DFT results

## spinel CuV$_2$S$_4$
r²SCAN+D4 results
energy of formation: -1.01 eV per atom

## Cs2Hg3S4 [Ibam]
revPBE+D3 results
energy of formation: -0.63 eV per atom